DFT results

Calculations on Cu2WS4 on MoTe2 with r2SCAN+rVV10 with HSE06 band edges yield an electron barrier from the lower sheet into the upper of -0.085 eV.
With r2SCAN with HSE06 band edges, we obtain for crystalline W3Mg/a-ZrO2 (remark: a learned potential made the glass; doubtful) a hole barrier of 4.051 eV.